Computed values

Crystal & Space group & Functional & Result \\
\hline
Li4IrN2 & Immm & DFT (r2SCAN) & bulk modulus B 54 GPa \\
LiBiO2 & Ibam & r²SCAN+D3 & ΔE$_f$ -1.6 eV/atom \\
LiIn2AlCl6 & Imm2 & hybrid DFT (HSE06) & calculated minimum direct energy gap 3.48 eV \\
monoclinic La$_2$ScAlO$_6$ & P2$_1$/c, no. 14 & DFT (r2SCAN) & net magnetization 0.0 μ_B/atom \\